Calculated properties

Calculations on an O atom (neighbours Zn at 2.02 Å (which has 3 O), In at 2.14 Å (5 O), In at 2.26 Å (5 O), In at 2.30 Å (6 O); 2.39 Å from the defect) at an O vacancy holding one H (charge +1; as H on metal; the missing O was bonded to 1 In and 2 Zn; nearest metals Zn at 1.5 Å, Zn at 1.6 Å, In at 2.5 Å, Ga at 2.9 Å and Zn at 3.4 Å) in amorphous InGaZnO4 of low density (5.53 g/cm³) with LAK ΔSCF on r2SCAN geometries (remark: not checked against measurements; a learned potential made the glass; without the cell's charged background, about 0.2 eV higher per unit of positive charge) yield an O 1s chemical shift in binding energy, referenced to the average of all O sites in the defect-free film of -0.27 eV. With HSE06 ΔSCF on r2SCAN+rVV10 geometries, we obtain for a C atom (in C3H7Cl2Si; bonded to 2 H, C and Si) of the adsorbed product of the step O-H* + Si(nPr)Cl3 → O-Si(nPr)Cl2* + HCl on silanol-terminated SiO2 (α-cristobalite, (101) face) with 4.9 single ≡Si–OH sites per nm² (θ = 0.61 nm⁻²) (remark: not checked against measurements; the product may have lower forms) a core-level C 1s binding-energy shift (relative to C bonded to 2 H, C and Si in gaseous Si(nPr)Cl3) of -0.43 eV.